With transition-state theory on rev-vdW-DF2//r²SCAN+rVV10, we obtain for the etch step (*Si)GeCl3 → *SiCl + GeCl2(g) (GeCl2 leaving) on (111) surface of silicon with every outermost atom terminated by a single hydrogen atom (lateral cell size: 1.15 nm²) (remark: r2SCAN+rVV10 missed its lab check on barriers) a log10 of the first-order rate constant (s⁻¹) for crossing the reaction barrier at 25 °C of -3.2, a log10 of the first-order rate constant (s⁻¹) for crossing the reaction barrier at 250 °C of 3.8 and a log10 of the first-order rate constant (s⁻¹) for crossing the reaction barrier at 600 °C of 7.6.

Calculations on the Si-Si cleavage step of a-Si etching by aqueous HF2⁻ (modeled at SiH2-SiH2 in the ring cluster SiH2(SiH2)3) (with 3 extra explicit water molecules and 1 M etchant, via an associative route) with ωB97M-V/C-PCM//B3LYP-D4 (remark: this method missed its lab check) yield a free energy of the pre-reaction complex with respect to the isolated reactants at 25 °C of 28.0 kJ mol⁻¹, a free energy of the Si–F bond-forming transition state TS1 relative to the isolated reactants at 25 °C of 54.5 kJ mol⁻¹, a ΔG(INT1, adduct) at 25 °C relative to separated reactants of 45.7 kJ mol⁻¹, a Gibbs free energy of TS2 (Si–Si bond cleavage) relative to the separated reactants at 25 °C of 55.9 kJ mol⁻¹, a second-intermediate free energy referenced to the free reactants (bond broken, entering group bonded to the centre, 25 °C) of 40.3 kJ mol⁻¹ and a relative free energy of the product complex (PC) at 25 °C, with the sum of the isolated reactants set to zero of -113.1 kJ mol⁻¹.

With HSE06, we obtain for the Ni(Li) defect in ferroelectric LiNbO3 a closest nickel–oxygen distance, charge state 0 of 2.06 Å, a distance of the Ni atom from the lattice site, charge 0 of 0.17 Å, a closest nickel–oxygen distance, charge state -1 of 2.05 Å and a distance of the Ni atom from the lattice site, charge -1 of 0.18 Å.

With r²SCAN-D4//ωB97X-D3(BJ), we obtain for the gas-phase dissociative electron attachment e⁻ + Cr(PF3) → Cr⁻ + PF3 (remark: not checked against measurements) a thermodynamic threshold (T = 0 K) of -0.12 eV.

Calculations on Hf(NO3)4 adsorbed on β-phase Si3N4(0001) covered by 6.0 OH and 6.0 NH per nm² (surface cell area 1.50 nm², p = 10 Pa) with transition-state theory on optB88-vdW//r²SCAN+rVV10 (remark: not checked against measurements; includes a surface proton's move; the slab has a lower form) yield a log10 θ_mol,eq (fractional, non-reactive) at 250 °C of 0.0.

Calculations on an O atom (bonded to 1 Ga and 3 Zn; 3.97 Å from the defect) at an O vacancy (charge +2; the missing O was bonded to 4 Zn; nearest metals Zn at 2.2 Å, Zn at 2.6 Å, Zn at 3.0 Å, Ga at 3.1 Å and Zn at 3.2 Å) in amorphous Ga-Zn oxide (Ga:Zn = 1:2) with r2SCAN (remark: not checked against measurements; a learned potential made the glass; without the cell's charged background, about 0.2 eV higher per unit of positive charge; with the core hole its sign may differ) yield an initial-state O 1s core-level binding energy shift relative to the O average in the defect-free film of -0.24 eV and an O 1s binding energy shift in the initial-state approximation, relative to the same atom without the defect of 0.08 eV.

Calculations on a 3-layer stack of GaSe in AbbA BccB AbbA stacking (stacking written from the bottom layer up, anion sites capitalized) with r²SCAN+rVV10 yield a van der Waals gap between the facing atomic planes of layers 1 and 2 from the bottom of 3.306 Å and a van der Waals gap between the facing atomic planes of layers 2 and 3 from the bottom of 3.306 Å.

Calculations on a Zn atom (neighbours O at 1.94, 1.96 and 2.08 Å; H at 1.58 Å; nearest metal Zn at 3.02 Å; 1.58 Å from the defect) at interstitial H (charge -1; as H on metal; nearest metals Zn at 1.6 Å, Zn at 1.7 Å, Zn at 3.0 Å, Ga at 3.1 Å and Zn at 3.2 Å) in amorphous InGaZnO4 with HSE06 on r²SCAN geometries (remark: such values missed their lab check; a learned potential made the glass; usually not the lowest form at this charge) yield a ⁶⁷Zn NMR quadrupolar coupling parameter C_Q of -20.7 MHz and an electric field gradient asymmetry parameter of 0.60.

With ωB97M-V//ωB97X-D3(BJ), we obtain for gaseous Ru(CO)(PH3)⁻ (anion of: carbonyl(phosphine)ruthenium) a ground state multiplicity M of 2.

With r²SCAN-D4/SMD//B3LYP-D4, we obtain for Ge-Ge scission by HF2⁻(aq) (Ge model cluster: GeH2(GeH3)-GeH3) (3 additional explicit water molecules, 1 M etchant, direct pathway without adduct formation) (remark: this method missed its lab check; a lower path may exist; ωB97M-V's barriers for Ge and SiGe are far above those from measured etch rates) an effective activation Gibbs energy at 25 °C (maximum rise above the lowest preceding minimum, reactants included) of 145.4 kJ mol⁻¹ and a log10 of the per-bond transition state theory rate in s⁻¹ at 25 °C in 1 M etchant of -12.7.

Calculations on the Ru(C) defect in diamond (C) (defect conc. 1E20/cm³, charge 0) with PBEsol (partly with r²SCAN force constants) + T-matrix and Boltzmann transport (remark: the same calculation in r2SCAN missed its lab check; from a small supercell, whose images affect the defect strongly) yield a κL (300 K, boundary MFP 20 nm) of 64.8 W/m-K, a κL (300 K, boundary MFP 100 nm) of 178 W/m-K and a κL (300 K, boundary MFP 1000 nm) of 340 W/m-K.

With optB88-vdW//rev-vdW-DF2, we obtain for H* + RuHCl3* → H2* + RuCl3* on Al-terminated RuAl(100) (remark: the same calculation in rev-vdW-DF2 missed its lab check; a stray imaginary mode, so a lower structure may lie near; a lower minimum lies just before the saddle; no saddle was found on the path) a top of the proposed energy profile, referenced to the individually adsorbed reactants of 1.20 eV.

With PBE0-D3(BJ)//ωB97X-D3(BJ), we obtain for an intermediate in the gas-phase ligand-exchange reaction MoO2F2 + BH3 → MoH(O)2F + BH2F (singlet, whose only reacting bonds are the old Mo-F and the new Mo-H, off the path) (remark: not checked against measurements) a ΔH_298 with respect to the isolated reactants of -90.6 kJ mol⁻¹.

Calculations on CH3C(C)CH3(a) → CH3C(C)CH2(a) + H(a) on the W(110) facet with r²SCAN+rVV10//rev-vdW-DF2 (remark: the same calculation in rev-vdW-DF2 missed its lab check) yield an energy barrier for the surface reaction from the adsorbed initial state of 0.40 eV.

With HISS, we obtain for an interstitial O2 molecule in amorphous In-Ga-Zn oxide (In:Ga:Zn = 1:4:1) (at the edge of a void, where it stays an S = 1 O2 molecule at net charge 0, neither O attached to a metal, electron chemical potential at the CBM, O2 gas reservoir) (remark: a learned potential made the glass; not checked against measurements, and a related check on crystals missed; without dispersion; one site in one model) a defect formation energy E^f[X^q] for q = 0 of 1.14 eV, a defect formation energy E^f[X^q] for q = -1 of -0.27 eV and a defect formation energy E^f[X^q] for q = -2 of -1.12 eV.

Calculations on the gas-phase dissociative electron attachment e⁻ + IrCp(C2H4)(CO) → IrCp(CO)⁻ + C2H4 with PBE0-D3(BJ)//ωB97X-D3(BJ) (remark: not checked against measurements) yield a thermodynamic threshold (T = 0 K) of 1.15 eV.

Calculations on an O atom (bonded to 2 Ga and 1 Zn; 3.75 Å from the defect) at interstitial H (charge -1; as H on metal; nearest metals Zn at 1.9 Å, In at 1.9 Å, In at 2.1 Å, In at 3.2 Å and In at 3.3 Å) in amorphous In-Ga-Zn-O (In:Ga:Zn = 2:2:1) with LAK on r²SCAN geometries (remark: such values missed their lab check; a learned potential made the glass; usually not the lowest form at this charge) yield a ¹⁷O NMR quadrupolar coupling parameter C_Q of 5.69 MHz.

Calculations on an O vacancy near the interface of amorphous Al2O3 on amorphous In3GaZn2O8 (0.4 Å into the amorphous In3GaZn2O8 from interface 1) with HSE06 (remark: one site in one model; one charge is only metastable; a lower structure may be missing; this method missed its lab check) yield a +2/+1 CTL referenced to the VBM of amorphous In3GaZn2O8 of 3.99 eV.

Calculations on the reaction O-AlEt2* → O-AlHEt* + CH2=CH2 (β-hydride elimination; following O-H* + AlEt3 → O-AlEt2* + C2H6; the grafted Al is bonded to one O and one OH of the surface) on α-cristobalite SiO2(101) with 4.9 single silanols per nm² (1.63 nm² cell) with r²SCAN+rVV10 yield an Al-H bond length of the newly formed bond in the product of 1.61 Å.

With PBEsol, we obtain for wurtzite GaN with Zr on 18.8% of the cation sites and compensating vacancies on 6.25% of the cation sites (stress-free, one quasi-random Ga36Zr9N48 cell) (remark: not checked against measurements) an electromechanical coupling factor kt² of 1.3 %.

With PBEsol, we obtain for randomly placed Co vacancies in CoSi2 (Fm-3m) (5.8 per 100 lattice sites, or 17% of the Co sites) a typical nearest-neighbour Co–Co separation of 3.66 Å, a typical distance d(Co–Si) to the closest Si atom of 2.27 Å and a typical nearest-neighbour Si–Si separation of 2.57 Å.

With RPBE//rev-vdW-DF2, we obtain for the reaction Ru(CH2CHCHCH2)(PhEt)(g) + 8 H2O(g) → Ru(s) + PhEt(g) + 4 CO2(g) + 11 H2(g) (PhEt: ethylbenzene) (remark: this method missed its lab check, putting depositions too far uphill) a ΔE_elec of reaction of 1.94 eV, a reaction free energy ΔG(T = 200 °C, pi = 1 bar for each gas) of -3.72 eV, a reaction free energy ΔG(T = 300 °C, pi = 1 bar for each gas) of -4.50 eV and a reaction free energy ΔG(T = 400 °C, pi = 1 bar for each gas) of -5.30 eV.

Calculations on the Fe(In) defect in bixbyite In2O3 (In site with S6 symmetry, neutral charge state, 5 unpaired electrons, defect concentration 1×10²⁰ cm⁻³) with r²SCAN + T-matrix and Boltzmann transport (remark: this method missed its lab check; leaves out scattering by the defect's spin or reorientation) yield an average phonon-defect relaxation rate 1/τ at 0.5 THz, force-constant change only of 0.0019 ns⁻¹, an average phonon-defect relaxation rate 1/τ at 1 THz, force-constant change only of 0.031 ns⁻¹, an average phonon-defect relaxation rate 1/τ at 1.5 THz, force-constant change only of 0.17 ns⁻¹, an average phonon-defect relaxation rate 1/τ at 2 THz, force-constant change only of 0.65 ns⁻¹, an average phonon-defect relaxation rate 1/τ at 3 THz, force-constant change only of 16 ns⁻¹ and an average phonon-defect relaxation rate 1/τ at 4 THz, force-constant change only of 29 ns⁻¹.

With r²SCAN+rVV10//rev-vdW-DF2, we obtain for adsorbed SiBr3I on Si-terminated tetragonal MoSi2(112) (remark: the same calculation in rev-vdW-DF2 missed its lab check on binding energies; an adsorbate has partly split) a ΔG of adsorption at 200 °C and a pressure of 10 Pa, harmonic adsorbate model of 0.38 eV, a ΔG of adsorption at 300 °C and a pressure of 10 Pa, harmonic adsorbate model of 0.63 eV and a ΔG of adsorption at 400 °C and a pressure of 10 Pa, harmonic adsorbate model of 0.87 eV.

With PBEsol ΔSCF on r²SCAN+rVV10 geometries, we obtain for an N atom (bonded to 2 C and Si, and to Al of the surface) of intact adsorbed SiH2(NMe2)2 on a-Al2O3 (7.2 OH/nm²) (areal coverage of 0.90 per square nanometer) (remark: not checked against measurements; one small patch, and a learned potential made the glass; the surface is metastable, as it has a lower form) a core-level N 1s binding-energy shift (relative to N bonded to 2 C and Si in gaseous SiH2(NMe2)2) of 0.72 eV.

Calculations on N(CH3)3(a) → CH3N(CH2)CH3(a) + H(a) on CoAl(110)-Al/Co with rev-vdW-DF2 (remark: not checked against measurements) yield a reaction energy with each species adsorbed separately of -0.44 eV.

With r²SCAN+rVV10, we obtain for single Zn atom on S-deficient freestanding monolayer 1T-SnS2, one S atom removed from the top surface (at the top of the penetration barrier) a distortion energy of the sheet of 2.34 eV.

Calculations on the 180° domain wall on (10-10) in wurtzite Al0.833Mg0.083Si0.083N (the zigzag inversion boundary IDB*, one random arrangement of 216 sites) with HSE06 on r²SCAN+rVV10 geometries (remark: not checked against measurements) yield a DW energy of 255 mJ/m² and a mean energy barrier for one-step propagation of a planar domain wall of 528 mJ/m².

With HSE06-D3(BJ)//r²SCAN+rVV10, we obtain for the reaction BuSH → SBu* + H* (by S-H scission; BuSH = butanethiol) on wurtzite-type CoO(0001) surface with a bridging OH coverage of 5.7 nm⁻² (model of the native oxide of Co) (1.40 nm² periodic slab model) (remark: r2SCAN+rVV10 missed its lab check on barriers; a lower path may exist; an unconfirmed saddle) an ETS − E(separated reactants) of -0.80 eV.

Calculations on an ordered monolayer of the thiol C7H8S (R-SH → RS* + ½ H2, R = benzyl) on clean copper (111) surface (3.64 × 10¹⁴ molecules/cm², 1 per cell) with optB88-vdW on rev-vdW-DF2 geometries (remark: this kind of calculation missed its lab check; without the metal adatoms that real thiolates bind; such changes were mostly too negative; noisy by about 0.05 eV) yield a work function change upon coating of -1.08 eV.

Calculations on the electron-induced dipolar dissociation of gaseous CF3OCF=CF2 into F⁻ and CF3OCFCF⁺ (parent molecule: perfluoro(methyl vinyl ether)) with CCSD(T)//ωB97X-D3(BJ) (remark: not checked against measurements; a ground state's spin is unsure) yield a thermodynamic threshold (T = 0 K) of 11.74 eV.

Calculations on Ce-doped tetragonal Hf0.5Zr0.5O2 (P42/nmc) with 37.5% of the cation sites substituted (cell and ions relaxed to zero stress, single Ce12Hf10Zr10O64 SQS cell) with r²SCAN+rVV10 yield a volume per cation of 35.84 Å³.